r²SCAN+SOC gives W substituting for Ta (site 2 of 2) in Ta4VMoC4 in P-1 (1 in 12) (remark: doubtful: it includes the strain energy of another functional's geometry) a substitution energy E_sub of 1.15 eV.